Computed values

the gas-phase DEA reaction RuF(CO)2 + e⁻ → Ru(CO)2⁻ + F was studied in B2GP-PLYP-D3(BJ)//ωB97X-D3(BJ) (remark: not checked against measurements), where its minimum energy thermochemically required for the reaction at 0 K equals 3.19 eV.

Within r²SCAN on HSE06 geometries, a pair made of a P substitutional on Si and interstitial C (P_Si–C_i) in 4H-SiC (4H polytype, charge +1, spin 1, on the hexagonal site of Si, about Cs symmetry, nucleus: C with 1 P at 1.82 Å and 3 Si at 1.92 to 1.94 Å, 3.3 Å from the atom with the most spin, mean of 2 alike) is found to have a ∫(ρ↑ − ρ↓) dV over the atom's Voronoi cell of 0.033 electrons.

the aqueous conversion of [Cu(C2H7NO)(H2O)2]⁺ (T-shaped, singlet, ligand bound by 1 amine N, protonated at alcohol O) to [Cu(C2H7NO)(H2O)3]⁺ (seesaw, singlet, ligand bound by 1 amine N, protonated at alcohol O) (balanced by liquid water; ligand, in any protonation state: ethanolamine) was studied in ωB97M-V/SMD//B3LYP-D4 with no outer waters (remark: not checked against measurements), where its standard ΔG at 25 °C equals 12.1 kJ mol⁻¹.

Within r²SCAN on HSE06 geometries, an As-site vacancy (VAs) in zinc-blende GaAs (charge +2, spin 1/2, about C3v symmetry, nucleus: Ga with 3 As at 2.41 to 2.42 Å, with the most spin, mean of 3 alike) (remark: this charge is never the stable one) is found to have a ∫(ρ↑ − ρ↓) dV over the atom's Voronoi cell of 0.191 electrons.

gaseous Nb(NtBu)(NEt2)3 was studied in PBE0-D3(BJ), where its shortest Nb-N distance, centre to ligand equals 1.756 Å, its longest Nb–N distance from central atom to ligand equals 2.010 Å, its q_IAO of the central Nb equals 1.34 e and its Bader partial charge on the Nb centre equals 2.40 e.

Within rev-vdW-DF2, breakdown of Pt(CH2)(CH3) already adsorbed on platinum (111) into Pt(CH3)* and CH2* is found to have a length of the breaking Pt-C bond in the transition state of 2.56 Å, an absolute value of the transition-state imaginary frequency, frozen slab of 35 cm^-1, a net atomic Bader charges summed over the adsorbate in the transition state of -0.02 e and a ZPVE correction to the forward barrier height of -0.05 eV.

Within r²SCAN+rVV10//rev-vdW-DF2, the reaction Mo(CH3C(CH2)(CH3)N)* → Mo* + CH3C(CH2)(CH3)N* on Si-terminated Mo5Si3(110) (remark: this method puts whole depositions too far uphill) is found to have a reaction energy for separately adsorbed reactants and products of 0.36 eV.

Within ωB97M-V//ωB97X-D3(BJ), the AlF2(CO) + F⁺ + 2e⁻ channel in the electron ionization of gas-phase AlF3(CO) (remark: not checked against measurements) is found to have a minimum energy thermochemically required for the reaction at 0 K of 24.32 eV.

Within PBE0-D3(BJ), gaseous Zn(hmds)2 (hmds: bis(trimethylsilyl)amido) is found to have a distance from the central Zn to the ligand N atom of 1.811 Å, a q_IAO of the central Zn of 1.37 e and a Bader partial charge on the Zn centre of 1.10 e.

the gas-phase dissociative ionization e⁻ + SO2F2 → SOF2⁺ + O + 2 e⁻ was studied in PBE0-D3(BJ)//ωB97X-D3(BJ) (remark: not checked against measurements), where its minimum energy thermochemically required for the reaction at 0 K equals 16.18 eV.

Within rev-vdW-DF2, substitutional Nb at the Al site 2.5 Å below the Al/Sc-terminated Al3Sc(111) surface is found to have a height of the niobium atom over the uppermost atoms of the pristine surface of -2.47 Å, a shift of Nb from its lattice site of 0.04 Å, a shortest d(Nb–Al) of 2.84 Å, a shortest d(Nb–Sc) of 2.87 Å, a q_Bader(Nb) of -0.44 e and a maximum host-atom displacement of 0.10 Å.

Within PBEsol on rescaled r²SCAN geometries, an added chlorine atom in amorphous Ti35Si22N43 (in one cell, at the most stable site, with nearby atoms Si 2.29, Ti 2.65, Ti 2.82, Ti 2.87, Ti 3.01, Ti 3.35 Å away, without zero-point energy) (remark: not checked against measurements; a most stable site has a host atom moved to another place, and a lower one may have been missed; a learned potential made the glass) is found to have a dissolution energy per atom from gaseous Cl2 at the most stable site of -0.71 eV.